DFT results

Formula	Space group	System	Theory	Remark	Result
tetragonal ordered GaSb₀.₇₅As₀.₂₅	I4̄2m	(110) face, Ga termination above 2 Sb, from the bulk band edges	HSE06	-	conduction band minimum below the vacuum level 4.04 eV
beta-BaB₂O₄	-	(112̄0) face, O termination above O and 2 Ba, from the bulk band edges	HSE06	-	conduction band minimum below the vacuum level -0.03 eV
monoclinic ordered AgAlSe₀.₅S₁.₅	C2	Se on the Al site, defect formation energy minimized over growth conditions	r2SCAN with HSE06 band edges	-	formation energy at the VBM for charge state +2 2.00 eV; formation energy at the VBM for charge state +1 1.53 eV; formation energy at the VBM for charge state 0 2.47 eV; formation energy at the VBM for charge state -1 3.87 eV; formation energy at the VBM for charge state -2 6.54 eV; formation energy at the VBM for charge state -3 9.22 eV
YAP (YAlO₃)	-	interstitial H atom	HSE06	-	(+/-) thermodynamic transition level above the valence band edge 4.68 eV; (+/-) thermodynamic transition level below the conduction band edge 2.75 eV
AgAu2F8	P21/c	-	r2SCAN	-	closest Au–F contact distance 1.91 Å; closest Ag–F contact distance 2.10 Å
BaZnGeSe4	Ama2	(010) surface, ending in Se over GeSe2 (out of ZnGeSe2), Zn (out of ZnGeSe2), Se and 2 Ba	r2SCAN+rVV10	-	occupied surface-state energy referenced to the valence band top 1.37 eV; isotropic surface stress f (tensile positive) 0.0 N/m
MnGa2F6	C2/c	(11-1) surface, ending in F (out of GaF4) over Ga, GaF3 (out of GaF4) and F	r2SCAN+U	-	occupied surface-state energy referenced to the valence band top 0.70 eV; unoccupied surface-state position below the conduction band edge 0.12 eV; isotropic surface stress f (tensile positive) 0.4 N/m
chalcopyrite CuGaTe2	I-42d	Si on Ga's site, in the growth that favours it most	r2SCAN+rVV10 with HSE06 band edges	further charges may be stable	formation energy at the VBM for charge state +1 0.12 eV; formation energy at the VBM for charge state 0 1.20 eV; formation energy at the VBM for charge state -1 2.20 eV; formation energy at the VBM for charge state -2 4.28 eV; formation energy at the VBM for charge state -3 5.90 eV
rhombohedral Mn₃FeSi₄	R3	(011̄2) face, Si termination above MnSi and Mn	r2SCAN	-	work function Φ 4.69 eV
Y10Sn3Sb3	P-62m	(10-11) surface, ending in 2 Y over Sn	r2SCAN	-	work function Φ 2.97 eV
α-KHF2	I4/mcm	(100) surface, ending in half a plane of KH over F	r2SCAN	-	isotropic surface stress f (tensile positive) -0.1 N/m
PtSbS	P213	(100) surface, ending in SbS over Pt	r2SCAN	-	change in distance of the outermost S atoms from the slab midplane on relaxation -0.09 Å; change in distance of the outermost Sb atoms from the slab midplane on relaxation 0.09 Å
Sr2MgSb2	Cmc21	interstitial Mg	r2SCAN+rVV10 with HSE06 band edges	further charges may be stable	(2+/+) thermodynamic transition level above the valence band edge 1.28 eV; (2+/+) thermodynamic transition level below the conduction band edge 0.08 eV; (+/0) thermodynamic transition level above the valence band edge 1.34 eV; (+/0) thermodynamic transition level below the conduction band edge 0.02 eV
orthorhombic AgCrHfS₄	Imma	(110) face, half a plane of Ag termination above S, from the bulk band edges	r2SCAN	-	valence band maximum below the vacuum level 5.64 eV
triclinic InSe₃	P1	Se-site N, 1a site, fractional coordinates 0.98, 0.73, 0.35, growth limit where the defect forms most readily	r2SCAN+rVV10 with HSE06 band edges	-	formation energy (E_F = E_g/2) 2.95 eV
cubic Tl₂PtCl₆	Fm3̄m	(111) face, TlCl₃ termination above Pt	r2SCAN+rVV10	-	surface energy per unit area 0.19 J m⁻²